Calculated properties

monoclinic BaAu4As2 (space group C2/m) / DFT-HSE06 / calculated band gap with SOC: 0.00 eV
rhombohedral AgCu(SO4)2 (space group R-3) / DFT-r2SCAN / μ0M: 0.17 T
tetragonal Y2Ru (space group I4/mcm), recoil-free γ-ray resonance absorption by ruthenium-99 / DFT-r2SCAN / isomer shift at Ru nuclei with respect to a metallic Ru absorber: 0.12 mm/s / Ru quadrupole coupling constant: -1.09 mm/s / electric field gradient (EFG) Vzz at ruthenium nuclei: -14.0 ×10²¹ V/m² / ηQ(Ru): 0.00
trigonal Sr3MgRe2N6 (space group P-3m1) / DFT-HSE06 / calculated minimum direct energy gap: 2.17 eV / calculated band gap with SOC: 2.01 eV / calculated Eg^dir (with SOC): 2.11 eV
monoclinic LiEu3(SO4)4 (space group Pm) / DFT-r2SCAN / formation energy per atom: -2.26 eV per atom
tetragonal Cu2NiPS4 (space group I-4) / DFT-r2SCAN / Cu 3d electron count per atom (filled states): 9.7 / occupied Cu 3d band center relative to the valence band maximum: -2.59 eV / Ni 3d electron count per atom (filled states): 8.8 / occupied Ni 3d band center relative to the valence band maximum: -1.94 eV / P 3p electron count per atom (filled states): 2.9 / S 3p electron count per atom (filled states): 4.6
orthorhombic SrRu2Ge3 (space group Cmcm) / DFT-r2SCAN / volume: 18.5 Å^3/atom
trigonal NaLiHfF6 (space group P-31c) / r2SCAN shifted to the HSE06 gap / refractive index perpendicular to the c axis at 589 nm: 1.45 / n (E ∥ c, λ = 589 nm): 1.43